hexagonal lanthanum oxide [P-3m1], Cr substitutional on La (Cr_La), charge -1, spin 2, about C1 symmetry, nucleus: La with 7 O at 2.34 to 2.77 Å, 4.03 Å from the atom with the most spin by PBEsol on HSE06 geometries (remark: hardly checked against measurements for such a metal; the isotropic part lacks core polarization) -> A_iso(¹³⁹La) 2.18 MHz, anisotropic HF constant b of ¹³⁹La (defined by A∥ = a + 2b) 0.34 MHz